La2AlGaO6 (space group R-3) by r²SCAN (remark: doubtful: it includes the strain energy of another functional's geometry) → energy of mixing from LaGaO3 and LaAlO3 in the R-3c structure 3.868 meV/atom
La4AlGa3O12 (space group R-3) by GGA-PBEsol → energy of mixing from LaGaO3 and LaAlO3 in the R-3c structure 3.628 meV/atom